DFT results

Nb₃Ta₃Ti₂C₄ (No. 156), -1.5% strain applied along the [0001] axis by PET-OMat-S (machine-learned potential) -> atomic volume 13.8 Å3/atom